Formula	System	Method	Remark	C_Q (e²qQ/h) of ¹¹⁵In [MHz]	Asymmetry parameter of the nuclear quadrupole interaction
amorphous InGaZnO4 (a-InGaZnO4)	In atom (with a share of the trapped electrons; neighbours O at 2.18, 2.19, 2.22, 2.25 and 2.48 Å; nearest metal In at 2.94 Å; 2.75 Å from the defect) at interstitial H (charge -1; as a hydroxyl; nearest metals Zn at 2.3 Å, Ga at 2.4 Å, Zn at 2.6 Å, Ga at 2.7 Å and Zn at 2.7 Å)	LAK on r2SCAN geometries	such values missed their lab check, which had only other elements; a learned potential made the glass; the structure isn't a minimum in HSE06; it may ionize in a larger cell; metals trap two of the electrons, and in HSE06 such forms are almost never as stable as charge +1; includes a lasting rearrangement of the glass	179	0.68